an isolated Ru adatom on Cu(111) with 25% Ga in the top layer was studied in transition-state theory on RPBE with r²SCAN+rVV10's prefactor (remark: not checked against measurements; the added element's arrangement is assumed; the prefactor is assumed, and may be tenfold off), where its per-path rate constant for adatom exchange with a surface atom at 25 °C equals 39000 s⁻¹, its per-path rate constant for adatom exchange with a surface atom at 100 °C equals 1.4e+06 s⁻¹, its per-path rate constant for adatom exchange with a surface atom at 250 °C equals 8.1e+07 s⁻¹ and its per-path rate constant for adatom exchange with a surface atom at 400 °C equals 7.7e+08 s⁻¹.